formula  symmetry  system  theory  remark  result
AlInS2Se  Cmc21  two-dimensional crystal, 1-layer  HSE06+D3  -  cleaving energy 0.21 J/m²
CuRu2Ti3  P4/mmm  -  DFT (PBEsol)  -  volume per atom 14.1 A^3/atom
Mo2ReS8V  Cm  N-on-S substitution (site 6 of 8), 1 out of 16  r²SCAN+D3(BJ)  -  cell length a 24.60 Å; unit-cell edge length b 3.138 Å; c lattice constant 5.430 Å; mean dopant–neighbour distance over the 3 closest atoms 2.015 Å; ΔV_atom/V_atom -1.522 %
CuKSe  P63/mmc  neutral antisite Cu on the Se sublattice, calculated in a cell of 24 atoms  DD-RSH-CAM  doubtful  net μ_spin per cell 0.500 μ_B; maximum atom-resolved spin moment 0.041 μ_B
As5B2Ga3  Imm2  neutral As vacancy (next to 2 B and 2 Ga), calculated in a cell of 50 atoms  r2SCAN meta-GGA  -  calculated highest occupied to lowest unoccupied eigenvalue gap 0.000 eV
AgCN4H4  P-1  neutral native H interstitial, calculated in a cell of 40 atoms  DFT-LDA  -  calculated highest occupied to lowest unoccupied eigenvalue gap 0.490 eV
Ca2FP  Pmmn  (100) facet, 9.6 Å thick  TPSS  doubtful: it includes the strain energy of another functional's geometry  surface energy per unit area 1.20 J/m²
NbS5TeW2  -  two-dimensional crystal  HSE06 hybrid DFT  doubtful  WF 5.44 eV